{"compound": "Ca1 Hf1 Se3", "space_group": "P6_3/mmc", "method": "r²SCAN+rVV10", "remark": "has imaginary modes; may be too low, without LO-TO splitting", "upper limit of the phonon spectrum [1/cm]": 257}
{"compound": "K2 O3 Pb2", "space_group": "I2_13", "system": "hole carriers", "method": "HSE06 with spin–orbit coupling", "Seebeck coefficient at 900 K and a carrier concentration of 1e+18 cm⁻³ [uV/K]": 490, "Seebeck coefficient at 900 K and a carrier concentration of 1e+19 cm⁻³ [uV/K]": 295, "Seebeck coefficient at 900 K and a carrier concentration of 1e+20 cm⁻³ [uV/K]": 128}
{"compound": "HfZrSeS5", "space_group": "Pm", "system": "at 600 K", "method": "r²SCAN+rVV10", "median heat-carrier MFP [nm]": 32, "median speed of heat-carrying phonons [km/s]": 2.4, "median phonon lifetime (heat-carrying modes) [ps]": 11}
{"compound": "Bi1 Cu1 O3", "space_group": "Pnma", "method": "r2SCAN", "orientation-averaged linear CTE (100 K) [×10⁻⁶ K⁻¹]": 3.0, "orientation-averaged linear CTE (200 K) [×10⁻⁶ K⁻¹]": 5.1, "orientation-averaged linear CTE (300 K) [×10⁻⁶ K⁻¹]": 6.4, "orientation-averaged linear CTE (400 K) [×10⁻⁶ K⁻¹]": 7.2, "orientation-averaged linear CTE (500 K) [×10⁻⁶ K⁻¹]": 7.6, "orientation-averaged linear CTE (700 K) [×10⁻⁶ K⁻¹]": 8.1}